Computed values

| Crystal | Case | Theory | Remark | Result |
|---|---|---|---|---|
| a free-standing (110) film of 6 cation layers cut from tetragonal (P42/nmc) ZrO2 | indexed on a 3.6 × 3.6 × 5.2 Å cell, with 1 H2O taken up on each face per 26 Å² cell | r2SCAN+rVV10 | not checked against measurements; it may have no barrier to the lower form; sensitive to the arrangement of H; only metastable | interlayer relaxation between cation layers 1 and 2 relative to the bulk (numbered from the surface with the higher vacuum level) 1.2 %; interlayer relaxation between cation layers 2 and 3 relative to the bulk (numbered from the surface with the higher vacuum level) 0.2 %; interlayer relaxation between cation layers 3 and 4 relative to the bulk (numbered from the surface with the higher vacuum level) 0.1 %; interlayer relaxation between cation layers 4 and 5 relative to the bulk (numbered from the surface with the higher vacuum level) 0.8 %; interlayer relaxation between cation layers 5 and 6 relative to the bulk (numbered from the surface with the higher vacuum level) -0.4 % |
| unsupported 12-cation-layer HfO₂ (210) slab cleaved from the antipolar Pbca phase | indexed on a 10.0 × 5.2 × 5.0 Å cell, bare | r2SCAN+rVV10 | this method missed its lab check | interlayer relaxation between cation layers 1 and 2 relative to the bulk (numbered from the surface, averaged over both faces) -17.7 %; interlayer relaxation between cation layers 2 and 3 relative to the bulk (numbered from the surface, averaged over both faces) 8.1 %; interlayer relaxation between cation layers 3 and 4 relative to the bulk (numbered from the surface, averaged over both faces) -4.5 %; interlayer relaxation between cation layers 4 and 5 relative to the bulk (numbered from the surface, averaged over both faces) 1.5 %; interlayer relaxation between cation layers 5 and 6 relative to the bulk (numbered from the surface, averaged over both faces) -0.9 %; interlayer relaxation between cation layers 6 and 7 relative to the bulk (numbered from the surface, averaged over both faces) 0.6 % |